First-principles data

r²SCAN predicts that a Ga atom (bonded to 4 O and 1 H; to 4 O without the defect; 1.90 Å from the defect) at an O vacancy with one H 4.0 Å away (charge -1; as H on metal; the missing O was bonded to 2 Ga and 2 Zn; the metals nearest to the vacant site are Ga at 1.3 Å, Zn at 1.8 Å, Zn at 2.0 Å, Zn at 3.1 Å and Ga at 3.6 Å) in amorphous In-Ga-Zn oxide (In:Ga:Zn = 1:3:6) (remark: such values missed their lab check; a learned potential made the glass; metals trap two of the electrons, and in HSE06 such forms are almost never as stable as charge +1; includes a lasting rearrangement of the glass) has a ⁷¹Ga quadrupolar coupling constant C_Q of 13.9 MHz and an asymmetry ηQ of the quadrupole coupling tensor of 0.65. HSE06 ΔSCF gives a Hf atom (bonded to 5 O at 2.03 to 2.22 Å and 1 N at 2.34 Å; bonded to the added N; 0.4 Å into the amorphous HfO2 from the interface) at an O vacancy with added N (charge +1; 0.2 Å into the amorphous HfO2 from the interface) in a stack of amorphous HfO₂ film on amorphous InGaZn₄O₇ (remark: atoms' shifts narrowly missed their lab check; one small model of the interface; the frozen core made Hf's shifts 21% too large in test molecules) a Hf 4f CLS vs. mean BE inside defect-free a-HfO₂ of 0.19 eV. G0W0@ωB97X-D3(BJ)//ωB97X-D3(BJ) gives gaseous Al(tBu)3 (name: tris(tert-butyl)aluminium) (remark: not checked against measurements) an electron binding energy of occupied level 8, numbered downward from the highest with degenerate levels taken together of 14.7 eV, an electron binding energy of occupied level 9, numbered downward from the highest with degenerate levels taken together of 15.0 eV, an electron binding energy of occupied level 10, numbered downward from the highest with degenerate levels taken together of 15.4 eV, an electron binding energy of occupied level 11, numbered downward from the highest with degenerate levels taken together of 16.1 eV, an electron binding energy of occupied level 12, numbered downward from the highest with degenerate levels taken together of 17.7 eV and an electron binding energy of occupied level 13, numbered downward from the highest with degenerate levels taken together of 18.1 eV. rev-vdW-DF2//r²SCAN+rVV10 predicts that the reaction O-H* + O-WF5* → (O)2WF4* + HF (later ligand exchange; following O-H* + WF6 → O-WF5* + HF; the grafted W is bonded to one O of the surface) on low-cristobalite SiO₂(101) with 4.9 single silanol groups per square nanometre (1.63 nm² cell) (remark: r2SCAN+rVV10 missed its lab check on barriers) has an activation energy of 1.33 eV and an activation energy of the reverse reaction starting from the adsorbed products of 0.40 eV. RPBE on r²SCAN geometries gives In diffusion by exchange with a vacancy in hexagonal tantalum disilicide (TaSi₂) in P6₂22 (on Si's site, paired with a vacancy of Si) (remark: the same calculation in r2SCAN missed its lab check) an Ea for diffusion at constant cv of 0.67 eV. r²SCAN predicts that an O atom (neighbours In at 2.11 Å (which has 6 O), In at 2.14 Å (5 O), In at 2.15 Å (6 O), In at 2.25 Å (6 O)) in In₂O₃ with an amorphous structure (defect-free, quenched sample 6) (remark: not checked against measurements; a learned potential made the glass) has an initial-state O 1s core-level binding energy shift relative to the O average in the defect-free film of 0.40 eV. rev-vdW-DF2//r²SCAN+rVV10 gives the etch step *NH + HCl(g) → Cl (held as an anion, near the surface but with no covalent bond to it) + *NH-H (HCl splitting its H-Cl bond) on AlN(10-10), with one OH on each top Al and one H on each top N (0.93 nm² cell) (remark: not checked against measurements; other bonds change too; the surface is metastable, as it has a lower form) an energy of reaction (infinitely separated reactants to product) of -0.72 eV. HISS predicts that La_Si near the interface of SiO₂ with the polar (0001) and (000-1) faces of 4H-SiC (0.9 Å into the 4H-SiC from interface 2, the C face, (000-1), of 4H-SiC against SiO2, at a site bonded to 4 C, Fermi level at the VBM of 4H-SiC, against double hcp La and Si) (remark: one site in one model; includes a wider rearrangement of the stack; not converged with the cell's size; its depth differs with its charge; a hybrid's energy for a metal is a doubtful reference; not checked against measurements) has a ΔEf, charge state -3 of 12.59 eV.